First-principles data

the transition state in the aqueous cleavage of the Ge-Ge bond of Ge(GeH3)(OH)2-GeH3 (a cluster model of germanium) by acid hydrolysis with H3O⁺, 3 further explicit waters, etchant at 1 mol/L, direct path with no adduct; at this point: Ge-O forms, Ge-Ge breaks and H transfer; ωB97M-V/SMD//B3LYP-D4; bond order (Wiberg) of the Ge–Ge linkage to the departing fragment: 0.19; partial charge on the central Ge from IAO population analysis: 1.27 e; IAO charge on the leaving Ge: -0.35 e; Ge-O Wiberg bond order (forming bond): 0.51
second transition state in the aqueous cleavage of the Ge-Ge bond of Ge(GeH3)(SiH3)(OH)-GeH3 (a cluster model of SiGe) by OH⁻, 3 further explicit waters, etchant at 1 mol/L, associative path; at this point: Ge-Ge breaks; ωB97M-V/SMD//B3LYP-D4; bond order (Wiberg) of the Ge–Ge linkage to the departing fragment: 0.54; partial charge on the central Ge from IAO population analysis: 0.68 e; IAO charge on the leaving Ge: -0.14 e
first transition state in the aqueous oxidation of the Ge-Ge bond of Ge(GeH3)(OH)2-GeH3 (a cluster model of germanium) by HOCl, 3 further explicit waters, etchant at 1 mol/L, multistep oxidation; at this point: Ge-O forms and 3 H transfers; ωB97M-V/SMD//B3LYP-D4; bond order (Wiberg) of the Ge–Ge linkage to the departing fragment: 0.92; partial charge on the central Ge from IAO population analysis: 0.91 e; IAO charge on the leaving Ge: 0.25 e; Ge-O Wiberg bond order (forming bond): 0.29
transition state in the aqueous oxidation of the Ge-Ge bond of GeH(SiH3)2-GeH3 (a cluster model of SiGe) by H2O2, 3 further explicit waters, etchant at 1 mol/L, one-step oxidation; at this point: 2 Ge-O bonds form, Ge-Ge breaks, O-O breaks and 4 H transfers; ωB97M-V/SMD//B3LYP-D4 (remark: probably too high, as this functional overestimates saddles with a long O-O bond); bond order (Wiberg) of the Ge–Ge linkage to the departing fragment: 0.64; partial charge on the central Ge from IAO population analysis: 0.01 e; IAO charge on the leaving Ge: 0.44 e; Ge-O Wiberg bond order (forming bond): 0.23
first transition state in the aqueous oxidation of the Ge-Ge bond of Ge(GeH3)F2-GeH3 (a cluster model of germanium) by peracetic acid, 3 further explicit waters, etchant at 1 mol/L, multistep oxidation; at this point: Ge-O forms and H transfer; ωB97M-V/SMD//B3LYP-D4; bond order (Wiberg) of the Ge–Ge linkage to the departing fragment: 0.93; partial charge on the central Ge from IAO population analysis: 0.98 e; IAO charge on the leaving Ge: 0.28 e; Ge-O Wiberg bond order (forming bond): 0.27
transition state in the aqueous oxidation of the Ge-Ge bond of GeH2(GeH3)-GeH3 (a cluster model of germanium) by H2O2 with HCl, 3 further explicit waters, etchant at 1 mol/L, its parts already together, one-step oxidation; at this point: 2 Ge-O bonds form, Ge-Ge breaks, O-O breaks and H transfer; ωB97M-V/SMD//B3LYP-D4 (remark: probably too high, as this functional overestimates saddles with a long O-O bond); bond order (Wiberg) of the Ge–Ge linkage to the departing fragment: 0.74; partial charge on the central Ge from IAO population analysis: 0.19 e; IAO charge on the leaving Ge: 0.39 e; Ge-O Wiberg bond order (forming bond): 0.18
aqueous GeF3-GeH3, before any attack on the bond shown by the dash; ωB97M-V/SMD//B3LYP-D4; bond order (Wiberg) of the Ge–Ge linkage to the departing fragment: 0.89; partial charge on the central Ge from IAO population analysis: 1.50 e; IAO charge on the leaving Ge: 0.37 e; HOMO energy: -11.240 eV; lowest unoccupied molecular orbital (LUMO) energy (state may be diffuse): 0.566 eV
first transition state in the aqueous cleavage of the Ge-Ge bond of GeH(GeH3)2-GeH3 (a cluster model of germanium) by F⁻, 3 further explicit waters, etchant at 1 mol/L, direct path with no adduct; at this point: Ge-F forms and Ge-Ge breaks; ωB97M-V/SMD//B3LYP-D4; bond order (Wiberg) of the Ge–Ge linkage to the departing fragment: 0.06; partial charge on the central Ge from IAO population analysis: 0.58 e; IAO charge on the leaving Ge: -0.39 e; Ge-F Wiberg bond order (forming bond): 0.53
the third transition state in the aqueous cleavage of the Ge-Ge bond of GeHF2-GeH3 (a cluster model of germanium) by HF2⁻, 3 further explicit waters, etchant at 1 mol/L, associative path; at this point: Ge-Ge breaks; ωB97M-V/SMD//B3LYP-D4; bond order (Wiberg) of the Ge–Ge linkage to the departing fragment: 0.20; partial charge on the central Ge from IAO population analysis: 1.56 e; IAO charge on the leaving Ge: -0.32 e
second transition state in the aqueous oxidation of the Ge-Ge bond of Ge(GeH3)F2-GeH3 (a cluster model of germanium) by peracetic acid, 3 further explicit waters, etchant at 1 mol/L, multistep oxidation; at this point: Ge-O forms, Ge-Ge breaks and O-O breaks; ωB97M-V/SMD//B3LYP-D4; bond order (Wiberg) of the Ge–Ge linkage to the departing fragment: 0.69; partial charge on the central Ge from IAO population analysis: 1.07 e; IAO charge on the leaving Ge: 0.28 e
second transition state in the aqueous oxidation of the Ge-Ge bond of GeH(GeH3)F-GeH3 (a cluster model of germanium) by peracetic acid, 3 further explicit waters, etchant at 1 mol/L, multistep oxidation; at this point: Ge-O forms, Ge-Ge breaks and O-O breaks; ωB97M-V/SMD//B3LYP-D4; bond order (Wiberg) of the Ge–Ge linkage to the departing fragment: 0.69; partial charge on the central Ge from IAO population analysis: 0.75 e; IAO charge on the leaving Ge: 0.18 e
solute Ge(GeH3)2(OH)-GeH3 in liquid H2O, initial state, bond at the dash not yet attacked; ωB97M-V/SMD//B3LYP-D4; bond order (Wiberg) of the Ge–Ge linkage to the departing fragment: 0.95; partial charge on the central Ge from IAO population analysis: 0.46 e; IAO charge on the leaving Ge: 0.26 e; HOMO energy: -8.948 eV; lowest unoccupied molecular orbital (LUMO) energy (state may be diffuse): 0.971 eV
the second transition state in the aqueous cleavage of the Ge-Ge bond of GeHF2-GeH3 (a cluster model of germanium) by HF2⁻, 3 further explicit waters, etchant at 1 mol/L, associative path; at this point: Ge-F forms and 2 H transfers; ωB97M-V/SMD//B3LYP-D4; bond order (Wiberg) of the Ge–Ge linkage to the departing fragment: 0.90; partial charge on the central Ge from IAO population analysis: 1.18 e; IAO charge on the leaving Ge: 0.22 e; Ge-F Wiberg bond order (forming bond): 0.30
the first intermediate in the aqueous cleavage of the Ge-Ge bond of GeHF2-GeH3 (a cluster model of germanium) by HF2⁻, 3 further explicit waters, etchant at 1 mol/L, associative path; at this point: adduct; ωB97M-V/SMD//B3LYP-D4; bond order (Wiberg) of the Ge–Ge linkage to the departing fragment: 0.94; partial charge on the central Ge from IAO population analysis: 1.14 e; IAO charge on the leaving Ge: 0.25 e